[HSE06 ΔSCF on r2SCAN geometries] low-density non-crystalline InGaZnO4 (mass density 5.53 g/cm³), Ga atom (with a share of the trapped electrons; neighbours O at 1.84, 1.85 and 1.89 Å; nearest metal Zn at 2.57 Å; 1.68 Å from the defect) at an O vacancy (charge 0; the missing O was bonded to 1 In, 1 Ga and 1 Zn; nearest metals Zn at 1.4 Å, Ga at 1.7 Å, In at 1.9 Å, Zn at 2.8 Å and Zn at 3.4 Å) (remark: not checked against measurements; a learned potential made the glass): EB(Ga 2p) − ⟨EB(Ga 2p, defect-free film)⟩ = -0.51 eV